compound; space group; functional; result
FeRuPt14; Amm2; r2SCAN; "density of states at the Fermi level with spin-orbit coupling 1.23 per eV per atom; atomisation energy per atom including spin-orbit effects 5.20 eV/atom"
La2CuSbS6; P21/c; r2SCAN; density of states at the Fermi level with spin-orbit coupling 0.05 per eV per atom
C15 LaOs2; Fd-3m; r2SCAN; "density of states at the Fermi level with spin-orbit coupling 1.02 per eV per atom; atomisation energy per atom including spin-orbit effects 6.54 eV/atom"
IrAuZn; P4/nmm; r2SCAN; density of states at the Fermi level with spin-orbit coupling 0.57 per eV per atom
Ta5Ni4As4; I4/m; r2SCAN; density of states at the Fermi level with spin-orbit coupling 0.41 per eV per atom
NaCeIrH6; F-43m; r2SCAN; density of states at the Fermi level with spin-orbit coupling 0.39 per eV per atom
rock-salt NdBi; -; r²SCAN+rVV10; density of states at the Fermi level with spin-orbit coupling 0.17 per eV per atom
La8CoNiPt2; P2/m; r2SCAN; "density of states at the Fermi level with spin-orbit coupling 0.75 per eV per atom; atomisation energy per atom including spin-orbit effects 4.62 eV/atom"
V2ReRu; P4/mmm; r2SCAN; density of states at the Fermi level with spin-orbit coupling 0.86 per eV per atom
Hf6Pt7Al16; Fm-3m; r2SCAN; "density of states at the Fermi level with spin-orbit coupling 0.25 per eV per atom; atomisation energy per atom including spin-orbit effects 5.42 eV/atom"
LaAgAu4Ga2; R-3m; r2SCAN; density of states at the Fermi level with spin-orbit coupling 0.33 per eV per atom
Ti3Au4Al2; P-3m1; r2SCAN; density of states at the Fermi level with spin-orbit coupling 0.41 per eV per atom
MgHf2Cu6; P6/mmm; r2SCAN; "density of states at the Fermi level with spin-orbit coupling 0.58 per eV per atom; atomisation energy per atom including spin-orbit effects 4.18 eV/atom"
MnIrCuGa; F-43m; r2SCAN; density of states at the Fermi level with spin-orbit coupling 0.32 per eV per atom
AcNiGa2; Cmmm; r2SCAN; density of states at the Fermi level with spin-orbit coupling 0.65 per eV per atom
Ba2IrZnN; P4/mmm; r²SCAN+rVV10; density of states at the Fermi level with spin-orbit coupling 0.45 per eV per atom
UCoSiC; P4/nmm; r2SCAN; density of states at the Fermi level with spin-orbit coupling 0.24 per eV per atom
Ba5PdAu4; P4/mmm; r2SCAN; density of states at the Fermi level with spin-orbit coupling 0.72 per eV per atom
Hf3ZnC2; P63/mmc; r2SCAN; "density of states at the Fermi level with spin-orbit coupling 0.27 per eV per atom; atomisation energy per atom including spin-orbit effects 6.59 eV/atom"
MnIrBr6; P-31m; r²SCAN+U+rVV10; density of states at the Fermi level with spin-orbit coupling 0.31 per eV per atom
PrPdPb; P-62m; r2SCAN; density of states at the Fermi level with spin-orbit coupling 0.37 per eV per atom
Ti2Sn3; Cmce; r2SCAN; density of states at the Fermi level with spin-orbit coupling 0.39 per eV per atom
Y5Co2Pt; I4/mcm; r2SCAN; "density of states at the Fermi level with spin-orbit coupling 0.81 per eV per atom; atomisation energy per atom including spin-orbit effects 4.75 eV/atom"
Pt2Cu3Zn8; C2/m; r2SCAN; "density of states at the Fermi level with spin-orbit coupling 0.29 per eV per atom; atomisation energy per atom including spin-orbit effects 2.79 eV/atom"